First-principles data

| compound | symmetry | theory | result |
|---|---|---|---|
| Li$_{3}$Fe(BO$_{3}$)$_{2}$ | #2 | r2SCAN+U | hole mass (at 9° from [1−10]) 7.7 m_e; hole mass (at 24° from [11−1]) 30 m_e |
| VOF | P21 | r2SCAN+U | hole mass (at 14° from the normal to the bc plane) 3.7 m_e; hole mass (at 14° from c) 6.7 m_e; hole mass (along b) 7.2 m_e |
| K2MgSi4O10 | P-1 | r2SCAN meta-GGA | hole mass (at 5° from b) 7.2 m_e |
| BaMoF$_{7}$ | #14 | r2SCAN+U | hole mass (along [101]) 24 m_e |
| Ge$_{2}$PoO$_{6}$ | #162 | r2SCAN meta-GGA | hole mass (in the ab plane) 0.75 m_e; hole mass (along c) 0.47 m_e |
| Y$_{2}$OCl$_{3}$ | #12 | r2SCAN+rVV10 | hole mass (at 4° from [10−1]) 17 m_e; hole mass (along b) 22 m_e; hole mass (at 20° from the normal to the ab plane) 43 m_e |
| Rb$_{2}$Pu$_{3}$O$_{8}$(TeO$_{3}$)$_{2}$ | #2 | r2SCAN meta-GGA | hole mass (along a) 1.7 m_e |
| Ag2ThF6 | No. 71 | r2SCAN meta-GGA | hole mass (along a) 3.3 m_e; hole mass (along b) 8.9 m_e |
| C14H15BrN2O | P-1 | r2SCAN+rVV10 | hole mass (at 10° from [1−10]) 13 m_e; hole mass (at 25° from the normal to the bc plane) 28 m_e; hole mass (at 11° from c) 40 m_e |
| C$_{6}$H$_{16}$Cl$_{4}$MnN$_{2}$ | #11 | r2SCAN+rVV10 | hole mass (at 14° from the normal to the bc plane) 34 m_e |
| MgAl$_{10}$O$_{16}$ | #160 | r2SCAN meta-GGA | hole mass (in the ab plane) 4.7 m_e; hole mass (along c) 8.4 m_e |
| NaTlReCl$_{6}$ | #163 | r2SCAN+rVV10 | hole mass (in the ab plane) 5.2 m_e; hole mass (along c) 2.5 m_e |
| V$_{2}$O$_{3}$(OH)$_{3}$ | #2 | r2SCAN+U | hole mass (along c) 16 m_e |
| Ba$_{2}$RhO$_{5}$ | #62 | r2SCAN meta-GGA | hole mass (along b) 6.0 m_e; hole mass (along a) 12 m_e; hole mass (along c) 13 m_e |
| Tl$_{3}$Ho$_{3}$PaS$_{8}$ | #166 | r2SCAN+rVV10 | hole mass (along c) 25 m_e |
| Sn$_{3}$O$_{2}$F$_{2}$ | #62 | r2SCAN+rVV10 | hole mass (along c) 1.3 m_e; hole mass (along a) 1.4 m_e; hole mass (along b) 3.9 m_e |
| Ba$_{5}$Ir$_{2}$O$_{9}$ | #150 | r2SCAN meta-GGA | hole mass (in the ab plane) 6.1 m_e; hole mass (along c) 12 m_e |
| Ca$_{3}$Ga$_{3}$N$_{5}$ | #2 | r2SCAN meta-GGA | hole mass (at 21° from [111]) 0.72 m_e; hole mass (at 15° from [10−1]) 1.7 m_e; hole mass (at 8° from [1−11]) 4.2 m_e |
| TeO$_{2}$ | #2 | r2SCAN meta-GGA | hole mass (at 11° from [1−11]) 2.1 m_e; hole mass (at 23° from [011]) 3.4 m_e; hole mass (at 21° from [11−1]) 7.4 m_e |
| Bi6ZrO8(PO4)2 | C2 | r2SCAN meta-GGA | hole mass (at 11° from the normal to the ab plane) 1.7 m_e; hole mass (at 11° from a) 4.7 m_e; hole mass (along b) 8.6 m_e |
| Sr(OH)I | Pnma | r2SCAN meta-GGA | hole mass (along b) 0.41 m_e; hole mass (along c) 6.5 m_e; hole mass (along a) 10 m_e |
| Sc$_{2}$Se$_{3}$ | #11 | r2SCAN+rVV10 | hole mass (at 17° from a) 0.38 m_e; hole mass (at 17° from the normal to the ab plane) 1.3 m_e; hole mass (along b) 1.5 m_e |
| CsLaGeS$_{4}$ | #11 | r2SCAN+rVV10 | hole mass (along b) 0.31 m_e; hole mass (along a) 3.7 m_e; hole mass (normal to the ab plane) 47 m_e |
| Na3TaS4 | Fdd2 | r2SCAN meta-GGA | hole mass (along c) 9.6 m_e; hole mass (along b) 15 m_e; hole mass (along a) 28 m_e |
| LaCuHf$_{2}$N$_{4}$ | #63 | r2SCAN meta-GGA | hole mass (along c) 0.65 m_e; hole mass (along a) 0.65 m_e; hole mass (along b) 1.6 m_e |
| CuGa$_{2}$Se$_{3}$I | #8 | r2SCAN+rVV10 | hole mass (along b) 0.33 m_e; hole mass (at 3° from c) 1.8 m_e; hole mass (at 3° from the normal to the bc plane) 15 m_e |
| ZnFe(CO$_{3}$)$_{2}$ | #2 | r2SCAN+U | hole mass (at 12° from the normal to the bc plane) 24 m_e; hole mass (at 6° from [011]) 41 m_e |
| ordered Mg$_{0.4}$Cd$_{0.2}$Zn$_{0.4}$Se | #44 | r2SCAN+rVV10 | hole mass (along a) 0.25 m_e; hole mass (along c) 1.1 m_e; hole mass (along b) 49 m_e |
| K3SiTe3 | C2/m | r2SCAN+rVV10 | hole mass (at 3° from [10−1]) 0.62 m_e; hole mass (along b) 1.2 m_e; hole mass (at 8° from [101]) 2.6 m_e |
| NaPb$_{2}$AlF$_{8}$ | #2 | r2SCAN meta-GGA | hole mass (at 2° from [101]) 1.8 m_e; hole mass (at 3° from b) 3.7 m_e; hole mass (at 18° from [10−1]) 27 m_e |
| Ba$_{2}$SrBi$_{2}$ | #36 | r2SCAN+rVV10 | hole mass (along c) 0.50 m_e; hole mass (along a) 0.64 m_e; hole mass (along b) 2.1 m_e |
| C17H11Br2NO2 | P-1 | r2SCAN+rVV10 | hole mass (at 14° from the normal to the bc plane) 3.3 m_e; hole mass (at 11° from b) 4.8 m_e |